Computed values

Crystal  Symmetry  Method  Enthalpy of formation [eV per atom]
Zn3CdTe4  I-42m  r²SCAN  -0.56